* BaScIrO6 [P312], neutral Ir interstitial, 27-atom cell, from the pure elements: AM05 (remark: doubtful: it includes the strain energy of another functional's geometry) formation energy -0.28 eV
* Bi3Sb9Se10Cl2Te6 [P1], middle pair: HSE06+D3(BJ) calculated largest energy gap near the Fermi level 0.614 eV, calculated E$_{gap}$ (HOMO-LUMO) 0.000 eV
* cesium manganese telluride CsMnTe$_2$ [P$\bar{1}$], Pb$_\text{Mn}$, site fraction 1/8: MS1 (remark: doubtful: the moment doesn't fit the electron count, so bands are partly filled on this k-mesh) cell spin magnetic moment 4.333 μ_B, maximum atom-resolved spin moment 4.034 μ_B
* Mn$_2$Fe$_5$Co intermetallic [R3m], (11$\bar{2}$0)-oriented surface, 6.0 Å thick film: r2SCAN meta-GGA electronic DOS in a window of about ±0.2 eV centered on the Fermi energy 0.539 states/eV per atom, spin polarisation in the vicinity of the Fermi level -51.17 %, maximum atom-resolved spin moment 4.095 μ_B
* calcium rhodium gallium silicide CaRh$_2$GaSi [I4mm], Sn$_\text{Ga}$, site fraction 1/5: r2SCAN meta-GGA unit-cell edge length a 4.161 Å, lattice parameter c 10.22 Å, ⟨d⟩ from the doped site to its 5 NNs 2.609 Å, relative change in volume per atom 1.871 %
* TaPd$_6$Al intermetallic [P4/mmm]: SOGGA electronic DOS in a window of about ±0.4 eV centered on the Fermi energy 0.219 states/eV per atom
* calcium aluminum oxide Ca$_3$AlO [Pm$\bar{3}$m], Ta$_\text{Ca}$, site fraction 1/24: r2SCAN meta-GGA unit-cell edge length a 4.790 Å, ⟨d⟩ from the doped site to its 2 NNs 2.051 Å, relative change in volume per atom -2.090 %
* cesium nickel bromide(11$\bar{2}$0) surface [P6$_3$/mmc], 14.8 Å thick film: r2SCAN meta-GGA maximum atom-resolved spin moment 1.552 μ_B